First-principles data

hexagonal ZnV4C2S [P-6m2] by HSE → DOS near EF (about ±0.2 eV) 0.514 states/eV per atom